Computed values

| formula | space group | theory | elastic constant (C44) [GPa] | elastic constant (C55) [GPa] | elastic constant (C66) [GPa] | elastic constant (C15) [GPa] | elastic constant (C25) [GPa] | elastic constant (C35) [GPa] |
|---|---|---|---|---|---|---|---|---|
| SrHfAs₂O₈ | No. 12 | r²SCAN | 55.7 | 38.0 | 32.6 | -19.5 | -20.0 | -11.0 |